Calculated properties

According to HSE06 on r2SCAN geometries, an O atom (bonded to 2 Ga and 1 Zn; to 1 In, 1 Ga and 2 Zn without the defect; 3.12 Å from the defect) at an O vacancy (charge +2; the missing O was bonded to 3 Ga; nearest metals Ga at 2.3 Å, Ga at 2.3 Å, Ga at 2.9 Å, Zn at 3.0 Å and Ga at 3.0 Å) in amorphous multicomponent oxide with In, Ga and Zn cations in a mole ratio of 1:4:1 (remark: such values missed their lab check; a learned potential made the glass; includes a lasting rearrangement of the glass) has a C_Q(¹⁷O) of 6.05 MHz.
At the LAK on r2SCAN geometries level, an O atom (bonded to 3 Ga; 2.51 Å from the defect) at an O vacancy (charge 0; the missing O was bonded to 3 Ga; nearest metals Ga at 1.4 Å, Ga at 1.7 Å, Ga at 2.8 Å, Ga at 3.1 Å and Ga at 3.3 Å) in amorphous In-Ga oxide (In:Ga = 1:5) (remark: such values missed their lab check; a learned potential made the glass; includes a lasting rearrangement of the glass) shows a C_Q(¹⁷O) of 6.22 MHz.